{"formula": "reaction Hf(N(CH3)2)2(NH2)* → Hf(N(CH3)2)(NH2)* + N(CH3)2* on Hf/N-terminated HfN(100)", "xc": "rev-vdW-DF2", "remark": "the program warned about an electronic state", "r(Hf···N) of the scissile bond in the transition structure [Å]": 3.44, "magnitude of the imaginary frequency at the transition state in the rigid-slab approximation [1/cm]": 127, "transition-state net Bader charge of the adsorbate [e]": -0.86, "ZPVE correction to the forward barrier height [eV]": -0.05}